single Mg atom on freestanding pristine monolayer TaS<sub>2</sub> in the 1H phase, where it lands | rev-vdW-DF2 | net Bader charge of Mg 1.59 e | Mg magnetic moment (Hirshfeld) 0.00 μ_B | total magnetic moment 0 μ_B | closest Mg–S distance 2.35 Å
silicon (Fd-3m), (111) cleavage through a layer of substitutional Mg on Si sites, 1.95 Mg per nm² or 1 per 4 primitive cells of the plane, neutral cell, cut between atomic planes 2.36 Å apart, with Mg in the crystal before cleaving | r2SCAN | Mg Bader charge 1.42 e | nearest Mg–Si separation 2.499 Å | elongation along the sheet normal 0.18 Å